Compound  Symmetry  Case  Theory  Remark  Result
monoclinic gallium(III) oxide  -  manganese-on-gallium substitution (Mn$_\text{Ga}$), octahedral Ga site, charge +1, 3 unpaired electrons  PBEsol  -  nearest-neighbor Mn–O distance (3 O atoms) 1.88 angstrom; Mn–O bond-stretching stiffness for each of the 3 O atoms closest to Mn 7.5 eV/Å²; interatomic distance r(Mn–O) to the 4th closest O atom 1.94 angstrom; k$_{stretch}$(Mn–O) for the 4th nearest O 5.2 eV/Å²; distance from Mn to each of its 5th through 6th closest O neighbors 1.98 angstrom; bond-stretching force constant k between Mn and its 5th through 6th closest O atoms 3.3 eV/Å²
luzonite Ga$_3$AlAs$_4$  P-43m, no. 215  carbon-on-gallium substitution (C$_\text{Ga}$), an ordered alloy  r2SCAN with HSE06 band edges  this method missed its lab check on levels  zero-phonon line for hole capture in charge state 0 1.06 eV; d$_{FC}$ (hole capture, initial charge state 0) 0.11 eV; mean phonon energy ħω for hole capture at q = 0 28 meV; lower bound on the Huang–Rhys factor S for hole capture in charge state 0 3.9; crossing-point barrier for nonradiative multiphonon hole capture by the center in charge state 0 2.03 eV; full width at half maximum of the emission band at 300 K for hole capture at charge 0 0.19 eV
α-quartz SiO$_2$(0001) with 9.7 geminal silanols per nm²  -  band of the O-H stretch of hydrogen-bonded OH bonded to Si (the higher in wavenumber of 2 such; one mode per cell) at the reacting site before the step O-H* + SiMe3(NMe2) → O-SiMe3* + HNMe2, 1.4 nm² cell  PBEsol  such values missed their lab check in r2SCAN+rVV10  harmonic vibrational frequency 3388 cm^-1
Si3Ge (P-4m2) with Mn on 2.08% of the Si sites (7.5×10²⁰ cm⁻³)  -  ordered alloy, periodic array of neutral dopants, site beside 2 Si and 2 Ge, at the undoped r2SCAN lattice, site symmetry mm2, no spin-orbit coupling  HSE06 on r2SCAN geometries  not checked against measurements  calculated forbidden energy gap of the dopant-free host 0.907 eV
(0001) surface of β-Si$_3$N$_4$ bearing 6.0 Cl and 6.0 NH per nm²  -  recoil ejection of N from the surface, kick along the outward normal to the N atom, which has 3 N-Si bonds to the surface and lies 1.73 Å below the highest atom, 1.50 nm² cell at 0 K  HSE06 on r2SCAN geometries  not checked against measurements  vertical dissociation energy for removing a neutral nitrogen atom at fixed geometry 11.02 eV
amorphous ternary oxide containing gallium and zinc in a mole ratio of 1 to 5  -  Zn atom (neighbours O at 1.94, 1.94 and 2.05 Å; H at 1.62 Å; nearest metal Zn at 2.93 Å; 1.62 Å from the defect) at an O vacancy holding one H (charge -1; as H on metal; the missing O was bonded to 5 Zn; nearest metals Zn at 2.0 Å, Zn at 2.0 Å, Zn at 2.2 Å, Zn at 2.4 Å and Zn at 2.5 Å)  LAK on r2SCAN geometries  such values missed their lab check; a learned potential made the glass; it may ionize in a larger cell; metals trap two of the electrons, and in HSE06 such forms are almost never as stable as charge +1  C_Q(⁶⁷Zn) 20.5 MHz; electric field gradient asymmetry parameter 0.34
wurtzite aluminum nitride  P6$_3$mc, no. 186  boron-on-aluminum substitution complexed with a missing nitrogen atom (B$_\text{Al}$–V$_\text{N}$), charge 0, spin 1/2, about Cs symmetry  HSE06  -  total net spin on aluminum atoms 0.27 electrons; total net spin on boron atoms 0.52 electrons; total net spin on nitrogen atoms 0.21 electrons
cubic yttria  Ia-3, no. 206  fluorine-on-oxygen substitution complexed with a fluorine-on-oxygen substitution (F$_\text{O}$–F$_\text{O}$), charge -1, spin 1/2, about C1 symmetry, nucleus: Y with 6 O at 2.24 to 2.37 Å, 3.74 Å from the atom with the most spin  r2SCAN on HSE06 geometries  -  net unpaired spin inside the atomic Voronoi polyhedron 0.117 electrons
CuCl* → Cu* + Cl* on θ-CuAl$_2$(001) terminated by Al, C$_2$H$_5$-precovered at 6.2 per nm²  -  1.46 nm² cell  RPBE//rev-vdW-DF2  the surface itself rearranges; the layer has a lower arrangement that the search missed  energy barrier for the surface reaction from the adsorbed initial state 0.72 eV
P-for-Mo substitution at the CSL interface of tetragonal MoSi$_2$(110) and TiN(111) (N-terminated)  -  one solute atom per 0.71 nm², matched at 4:9 surface cells, rotated by 0.1°, TiN strained by 0.9% and 0.6%  PBEsol  the same calculation in r2SCAN missed its lab check; an idealized interface, with no sites tried inside the TiN; the fracture surfaces are metastable  change in Griffith work of interfacial separation per solute atom (Rice-Wang, negative if embrittling), solute on the MoSi$_2$ fracture surface -3.37 eV
short-circuited bottom SrRuO$_3$(001) (SrO-terminated) / tetragonal P4mm PbTiO$_3$(001) / top SrMoO$_3$(001) (SrO-terminated) capacitor  -  17 cation planes thick, ending in TiO2, cubic perovskite SrRuO3 and cubic perovskite SrMoO3 strained to fit the film, abrupt single-domain model, polarized away from the top interface, at the interface that the polarization points toward  r2SCAN+rVV10  not checked against measurements  areal density of contacts between titanium in the film and oxygen in the electrode 6.6 per nm²; shortest Ti(film)–O(electrode) distance 1.80 angstrom; mean interfacial bond length between film Ti and electrode O 1.80 angstrom; areal density of contacts between oxygen in the film and strontium in the electrode 26.6 per nm²; shortest O(film)–Sr(electrode) distance 2.98 angstrom; mean interfacial bond length between film O and electrode Sr 2.98 angstrom
reaction SiH2SiH2* → 2 SiH2* on Ni-terminated δ-Ni2Si(100) (axes b < a < c) precovered with 13.4 Si per nm²  -  1.05 nm² cell  optB88-vdW//rev-vdW-DF2  not checked against measurements; the surface itself rearranges  reaction energy with each species adsorbed separately -0.04 eV